compound & symmetry & system & method & result \\
\hline
AsNb$_{2}$Ti & I-4 & - & HSE06 hybrid DFT & mean density of states in a window of roughly ±0.4 eV centred on E$_{F}$ 0.564 states/eV per atom \\
CdMgS$_{2}$ & P3m1 & - & r2SCAN meta-GGA & length of lattice vector a 4.094 angstrom; c lattice constant 19.87 angstrom \\
Co$_{2}$Ga$_{3}$Mn & P4/mmm & - & PBEsol+DMFT & calculated energy band gap 0.00 eV \\
GeSb$_{4}$SnTe$_{8}$ & Pm & neutral vacant Sb site (site 2 of 4), relative to the pure elements, supercell of 28 atoms & r2SCAN+rVV10 & formation enthalpy 0.40 eV \\